Simulation summary

Sn5Ge10C [P3m1]
functional: AM05
electronic DOS in a window of about ±0.4 eV centered on the Fermi energy: 0.161 states/eV per atom

Ni6CoSi7 [P4/mmm, no. 123], -0.5% (100) biaxial strain
functional: r2SCAN+rVV10
electronic DOS in a window of about ±0.4 eV centered on the Fermi energy: 0.331 states/eV per atom

GePb8C3 [P3m1, no. 156]
functional: HSE
electronic DOS in a window of about ±0.4 eV centered on the Fermi energy: 0.360 states/eV per atom

V3WTi2C6 [C2/m, no. 12]
functional: TASK
electronic DOS in a window of about ±0.4 eV centered on the Fermi energy: 0.390 states/eV per atom